Simulation summary

SiO2 (amorphous, surface OH: 4.1 nm⁻²), band of the rock of CH3 bonded to O (4 modes per cell) at the reacting site after the step O-H* + SiPh(OMe)3 → O-SiPh(OMe)2* + MeOH, computational cell 1.5 nm² in area by r2SCAN+rVV10 (remark: such values missed their lab check in r2SCAN+rVV10; one small patch, and a learned potential made the glass; the product may have lower forms) -> harmonic wavenumber (intensity-weighted mean) 1205 cm-1, harmonic wavenumber with D in place of H 929 cm-1